Compound & Space group & System & Theory & Remark & Result \\
\hline
polar orthorhombic (Pca21) ZrO2 with La on 12.5% of the cation sites, Ce on 6.25% of the cation sites and compensating vacancies on 3.12% of the O sites & - & stress-free, one quasi-random Zr26La4Ce2O62 cell & HSE06 hybrid DFT & not checked against measurements; the polar phase is strongly distorted & lattice constant a 5.296 Å; lattice constant b 5.179 Å; lattice constant c 5.184 Å \\
cubic STO & - & Ni substituting for Sr & HSE06 hybrid DFT & this method missed its lab check & lowest stable charge -1 e \\
non-crystalline HfO2 with 6.7 surface OH groups per square nanometer & - & trimethoxy(phenyl)silane adsorbed, cell footprint 1.19 nm² & transition-state theory on rev-vdW-DF2//r²SCAN+rVV10 & not checked against measurements; includes a surface proton's move; one patch of a glass that a learned potential made & Arrhenius activation energy of molecular desorption (250 °C) 1.28 eV; log10 of the rate constant of molecular desorption in s⁻¹ (150 °C) 6.5; log10 of the rate constant of molecular desorption in s⁻¹ (250 °C) 9.4; log10 of the rate constant of molecular desorption in s⁻¹ (350 °C) 11.4; log10 of the rate constant of molecular desorption in s⁻¹ (450 °C) 12.8 \\
intermediate in the aqueous cleavage of the Si-Cl bond of SiH3-Cl by HF2⁻ & - & 3 further explicit waters, etchant at 1 mol/L, associative path; at this point: adduct & ωB97M-V/SMD//B3LYP-D4 & - & Si-Cl Wiberg bond order (bond to the leaving group) 0.30; intrinsic atomic orbital charge on the central Si 0.98 e; intrinsic atomic orbital charge on the leaving Cl -0.72 e; Si-F Wiberg bond order (new bond) 0.49 \\
gas-phase dissociative electron attachment e⁻ + BCl(NMe2) → BCl + NMe2⁻ & - & - & PBE0-D3(BJ)//ωB97X-D3(BJ) & not checked against measurements & thermochemical threshold energy at 0 K 3.49 eV \\
gaseous TaHCl3 & - & name: trichlorohydridotantalum & ωB97M-V//ωB97X-D3(BJ) & - & Ta 5d share of the extra electron's orbital in the relaxed anion 80 %; Cl 3p share of the extra electron's orbital in the relaxed anion 15 %; share of the extra electron's orbital in the relaxed anion that lies outside the free atoms' occupied shells 5 %; root-mean-square radius of the extra electron's orbital in the relaxed anion 1.6 Å \\
self-trapped hole center in the peroxide configuration (q = +2) in amorphous In-Ga-Zn oxide (1:2:1 cation ratio) & - & - & r2SCAN meta-GGA & a learned potential made the glass; not checked against measurements, and a related check on crystals missed & standard deviation over sites at the top of the valence band of the transition level (+2/0) 0.23 eV; standard deviation over sites at the top of the valence band of the transition level above valence band (+2/0) 0.19 eV \\
product complex of the gas-phase protolysis Ir(C2H4)2Cp + CH3OH → Ir(C2H4)2(CH3O) + CpH & - & singlet state & ωB97X-D3(BJ) & - & Ir-C distance (bond that the reaction breaks) 2.23 Å; Ir-C Mayer bond order (bond that the reaction breaks) 1.09; H-O distance (bond that the reaction breaks) 4.82 Å; H-O Mayer bond order (bond that the reaction breaks) 0.00; Ir-O distance (bond that the reaction forms) 1.97 Å; Ir-O Mayer bond order (bond that the reaction forms) 0.72 \\
the reaction Rh(acac)(cod)* + O* → Rh(cod)* + CH3C(O)2CHC(CH3)O* on Rh(111) & - & acac: acetylacetonate, cod: 1,5-cyclooctadiene & optB88-vdW//rev-vdW-DF2 & this method puts whole depositions too far uphill & reaction energy (each species adsorbed separately) 0.91 eV \\
the reaction SiH3OC(CH3)(CHC(CH3)(O))* → acac* + SiH3* on Co/Si-terminated CoSi(100) & - & acac: acetylacetonate & harmonic transition-state theory on rev-vdW-DF2 & this method missed its lab check on barriers; a lower, chelated state may have been missed; it probably has a faster way to split & log10 of the forward rate constant in s⁻¹ (200 °C) 1.2; log10 of the forward rate constant in s⁻¹ (300 °C) 3.2; log10 of the forward rate constant in s⁻¹ (400 °C) 4.6 \\
adsorbate-free Mo(110) surface & - & ordered monolayer of the thiol C11H24S (R-SH → RS* + ½ H2, R = undecyl), 4.77 molecules/nm², 1 per cell & rev-vdW-DF2 & this kind of calculation missed its lab check; such changes were mostly too negative & change in work function on coating -2.14 eV \\
copper dialuminide & I4/mcm & vacancy-mediated Ta diffusion, at an Al lattice site with a paired Al vacancy, rich limits bounded by the pure elements or by spontaneously forming vacancies, no competing compounds included & r2SCAN meta-GGA & this method missed its lab check; diffusion in real samples may be far faster & activation energy of diffusion with equilibrium vacancies (Cu-rich) 1.99 eV; activation energy of diffusion with equilibrium vacancies (Al-rich) 2.23 eV \\
[Ru(C5H7O2)(H2O)4]⁺ in aqueous solution & - & octahedral, singlet, ligand bound by 2 carbonyl O; ligand, in any protonation state: acetylacetonate & B3LYP-D4/C-PCM with no outer waters & a structure keeps a stray imaginary mode & O-H bond length of the most positive H 0.972 Å; zero-point energy 558.6 kJ/mol; coordination number of Ru 6 \\
Ru(0001) (clean surface) & - & reaction Ru(chd)(CO)3 → C9H7O3Ru* + H* (by C-H scission; Ru(chd)(CO)3 = tricarbonyl(1,3-cyclohexadiene)ruthenium) at a full inhibitor layer of butanethiol (bound by BuSH → C4H9S* + ½ H2; 5.7 per nm²), 10 Pa gas pressure, 1.57 nm² cell & transition-state theory on rev-vdW-DF2//r²SCAN+rVV10 & not checked against measurements; from a constrained structure, not a true saddle; the final products' energy is unknown; with estimated vibrations & log10 of the net rate per site in s⁻¹, ignoring competing reactions (150 °C) -70.5; log10 of the net rate per site in s⁻¹, ignoring competing reactions (250 °C) -57.8; log10 of the net rate per site in s⁻¹, ignoring competing reactions (350 °C) -49.2 \\
pristine α-Al2O3(0001) & - & Cl atom (bonded to Ta; Cl-Ta 2.36 Å) of intact adsorbed TaCl5, surface coverage 0.73 nm⁻² & r²SCAN on r²SCAN+rVV10 geometries & - & Bader charge of Cl (ground state) -0.50 e; Bader charge of Cl (with the core hole, counting its charge) 0.07 e; adsorbate's gain of Bader electrons with the core hole (which overstates the charge transfer) 0.22 \\
dissociative ionization of gas-phase RuCl(CO) by electron impact to give Ru(CO)⁺ + Cl + 2e⁻ & - & - & PBE0-D3(BJ)//ωB97X-D3(BJ) & not checked against measurements; a ground state's spin is unsure & thermochemical threshold energy at 0 K 11.18 eV \\
V_O near the a-Al2O3/a-InGaZnO4 interface & - & a-InGaZnO4 side, 2.4 Å from interface 1, local coordination 2 Ga + 1 Zn, Fermi level at the valence band maximum of a-InGaZnO4, O2 molecule reference & HISS & one site in one model; not checked against measurements & formation energy (charge +1) 1.29 eV; formation energy (charge 0) 4.22 eV \\
amorphous InGaZnO4 (cooled at 3 K/ps) & - & O atom (bonded to 1 In, 1 Ga and 1 Zn; 2.75 Å from the defect) at interstitial H (charge -1; as H on metal; nearest metals Zn at 1.7 Å, In at 1.8 Å, In at 2.8 Å, Ga at 3.3 Å and Zn at 3.5 Å) & r2SCAN meta-GGA & not checked against measurements; a learned potential made the glass; usually not the lowest form at this charge; without the cell's charged background, about 0.2 eV higher per unit of positive charge; with the core hole its sign may differ & initial-state O 1s binding-energy shift (relative to its element's mean in the defect-free film) -0.30 eV; initial-state O 1s binding-energy shift (relative to the same atom without the defect) -0.07 eV \\
amorphous InZnO_x (In/Zn = 1/1) & - & Zn atom (bonded to 4 O; 3.04 Å from the defect) at an O vacancy (charge +2; the missing O was bonded to 4 In; nearest metals In at 2.1 Å, In at 2.3 Å, In at 2.6 Å, In at 2.7 Å and Zn at 3.0 Å) & r2SCAN meta-GGA & not checked against measurements; a learned potential made the glass; includes a lasting rearrangement of the glass; without the cell's charged background, about 0.2 eV higher per unit of positive charge; with the core hole its sign may differ & initial-state Zn 1s binding-energy shift (relative to its element's mean in the defect-free film) -0.03 eV; initial-state Zn 1s binding-energy shift (relative to the same atom without the defect) 0.02 eV \\
amorphous Al2O3 on amorphous SiO2 & - & Si atom (bonded to 3 O at 1.64 to 1.72 Å and 1 Al at 2.58 Å; 1.3 Å from the defect's centre; 0.2 Å into the amorphous SiO2 from the interface) at an O vacancy (charge 0; 0.5 Å into the amorphous SiO2 from the interface) in a stack & PBEsol ΔSCF on HSE06 geometries & atoms' shifts narrowly missed their lab check; one small model of the interface; the frozen core made Si's shifts 12% too large in test molecules & core-level Si 2p binding-energy shift (relative to the same atom without the defect) -0.57 eV; initial-state part of the Si 2p shift (relative to the same atom without the defect) -0.04 eV; final-state (screening) part of the Si 2p shift (relative to the same atom without the defect) -0.53 eV \\
gaseous GaClBr2 & - & name: dibromochlorogallium & ωB97M-V//ωB97X-D3(BJ) & - & Br 4p share of the orbital emptied by vertical ionization 98 %; root-mean-square radius of the orbital emptied by vertical ionization 2.3 Å \\
V_O in a-In-Zn-O (In:Zn = 5:1) & - & 174-atom model no. 7 & HSE06 (relaxed in HSE06) + transition-state theory with r²SCAN prefactors & a learned potential made the glass; not checked against measurements; the highest saddle's energy is only estimated; corrected for the glass's own relaxation & log10 of the defect's diffusivity in cm²/s (charge +2, at 100 °C) -13.7; log10 of the defect's diffusivity in cm²/s (charge +2, at 200 °C) -11.1; log10 of the defect's diffusivity in cm²/s (charge +2, at 300 °C) -9.3; log10 of the defect's diffusivity in cm²/s (charge +2, at 400 °C) -8.2 \\
α-quartz silicon dioxide & - & B–P defect pair (B_Si–P_Si), charge 0, C1 symmetry, local vibrational mode: the highest of 6 & r2SCAN meta-GGA & its lab check passed, but had no case like this & isotope shift of the harmonic wavenumber (¹⁰B in place of ¹¹B at the defect's B) 34.7 cm-1; isotope shift of the harmonic wavenumber (¹⁸O in place of ¹⁶O at an O 1.37 Å from the defect's B) -8.9 cm-1 \\
defect-free Si-O bonding site near the interface of an a-SiO2 film on a-InGaZnO4 (model 2) & - & 2.1 Å into the amorphous SiO2 from interface 1, total charge 0, reaction: Si-O + H2 → Si-H + H-O & HSE06 hybrid DFT & one path at one site in one model; may include a change elsewhere in the stack; not checked against measurements & energy of the transition state relative to the neutral site alone and H2 in the gas 2.68 eV; energy of the final state relative to the neutral site alone and H2 in the gas 1.75 eV \\
gas-phase dissociation SnMe2(NH2) → SnMe(NH2) + CH3 & - & - & CCSD(T)//ωB97X-D3(BJ) & not checked against measurements & bond dissociation energy at 0 K 1.19 eV \\
NiSi2 & Fm-3m & free-standing 2.18 nm thick (111) film, 21 atomic layers, both faces Si-terminated and cut 0.78 Å above the next Ni layer, 300 K, current along [1-21] & RPBE on rescaled r²SCAN geometries & not checked against measurements & ballistic conductance per width (Fermi level shifted by -0.2 eV) 13.0 G₀/nm; ballistic conductance per width (Fermi level shifted by -0.1 eV) 13.8 G₀/nm; ballistic conductance per width (Fermi level shifted by +0.1 eV) 15.7 G₀/nm; ballistic conductance per width (Fermi level shifted by +0.2 eV) 16.9 G₀/nm \\
HfF4(100) & - & reaction Hf* + pyridine(g) → Hf(py)* (py = pyridine) at a top Hf atom (originally bonded to 6 F), 1.52 nm² cell & RPBE//r²SCAN+rVV10 & not checked against measurements & reaction energy of the ligand's uptake -0.56 eV \\
(0001)-oriented β-Si3N4 with surface concentrations of 6.0 × 10¹⁴ NH2/cm² and 6.0 × 10¹⁴ NH/cm² & - & F atom (bonded to Si; F-Si 1.65 Å; one of 2 alike) of intact adsorbed SiF4, surface coverage 0.67 nm⁻² & r²SCAN+rVV10 & - & height above the adsorbate-free surface's top heavy atom 1.5 Å \\
AcBbA BcCaB → AcBbA CaAbC sliding pathway of bilayer α-In2Se3 with its four-coordinate sides face to face & - & vertical pressure Pz = 0.5 GPa, site labels in bottom-up order, uppercase anions & optB86b-vdW & the same calculation in r2SCAN+rVV10 missed its lab check; a layer's own planes slip at some shifts, so it may keep its form only by symmetry; sensitive to the choice of valence shells & width of a shear domain wall (Frenkel-Kontorova model) 3.01 nm \\
amorphous indium gallium zinc oxide with an atomic ratio of In:Ga:Zn = 3:1:1 & - & In atom (bonded to 5 O; 2.61 Å from the defect) at an O vacancy holding two H (charge +2; as one H on metal and a hydroxyl; the missing O was bonded to 3 In and 1 Ga; nearest metals Ga at 1.7 Å, In at 2.3 Å, In at 2.6 Å, In at 2.9 Å and In at 3.3 Å) & r2SCAN meta-GGA & such values missed their lab check, which had only other elements; a learned potential made the glass & quadrupole coupling C_Q of ¹¹⁵In -291 MHz; field-gradient asymmetry η 0.72 \\
interstitial O in amorphous In-Ga-Zn oxide (In:Ga:Zn = 1:4:1) & - & Fermi level at the conduction band minimum, against ½O2 & HSE06 hybrid DFT & a learned potential made the glass; not checked against measurements, and a related check on crystals missed & standard deviation over sites of the formation energy (charge 0) 0.31 eV; standard deviation over sites of the formation energy (charge -2) 0.46 eV \\
amorphous Ga2O3 & - & O atom (neighbours Ga at 1.77 Å (which has 4 O), Ga at 1.94 Å (3 O), Ga at 1.95 Å (6 O); 3.23 Å from the defect) at an O vacancy (charge 0; the missing O was bonded to 3 Ga; nearest metals Ga at 1.7 Å, Ga at 1.9 Å, Ga at 3.1 Å, Ga at 3.2 Å and Ga at 3.7 Å) & LAK with a full core hole on r²SCAN geometries & such values missed their lab check; a learned potential made the glass; includes a lasting rearrangement of the glass & shift of the onset of the O K-edge absorption (relative to the same atom without the defect) -0.54 eV; shift of the centroid of the O K-edge absorption (relative to the same atom without the defect) 0.08 eV \\